Calculated properties

Compound  Symmetry  Case  Method  Remark  Result
alpha-quartz SiO2  P3221  Al on Si's site, charge 0, spin 1/2, about C1 symmetry, nucleus: Si with 4 O at 1.59 to 1.67 Å, 1.67 Å from the atom with the most spin  HSE06  HSE06, which gave the structure, may spread the hole too far; the isotropic part lacks core polarization  ²⁹Si Fermi contact term 30.1 MHz; axial component b of the ²⁹Si hyperfine tensor (A∥ = a + 2b) -0.81 MHz
gaseous TaOCl  -  name: chlorooxotantalum  binary-encounter-Bethe (BEB) theory on Hartree-Fock orbitals with an ωB97M-V threshold  not checked against measurements; Hartree-Fock's electronic state may differ from DFT's; a ground state's spin is unsure; spin-contaminated; lacks the spin-orbit correction  total electron-impact ionization cross section at 10 eV 0.488 Å²; total electron-impact ionization cross section at 12 eV 0.960 Å²; total electron-impact ionization cross section at 15 eV 1.91 Å²; total electron-impact ionization cross section at 20 eV 4.08 Å²; total electron-impact ionization cross section at 30 eV 6.72 Å²; total electron-impact ionization cross section at 50 eV 8.72 Å²
triply charged cation [Au(C$_{2}$H$_{8}$N$_{2}$)(H$_{2}$O)$_{2}$]³⁺ in water  -  square planar, singlet, ligand bound by 2 amine N; ligand, in any protonation state: ethylenediamine  B3LYP-D4/C-PCM with 12 explicit outer waters  -  mean Au–N_amine distance 2.023 Å; mean bond length ⟨Au–O$_{w}$⟩ 2.038 Å; H-bond count with outer waters (solute as donor) 8; hydrogen-bond number N$_{HB}$ (donor: outer waters, acceptor: solute) 0.00
diamond cubic Si  Fd-3m  Mn on Si's site, charge -2, spin 5/2, about Td symmetry, nucleus: Mn with 4 Si at 2.43 to 2.44 Å, part of the defect and with the most spin  HSE06  -  Voronoi atomic spin population ρ 4.573 electrons; s-orbital spin population in the atom's PAW sphere 0.039 electrons; local p-channel spin population (PAW-sphere projection) 0.092 electrons; d contribution to the site's PAW-sphere spin magnetisation 4.055 electrons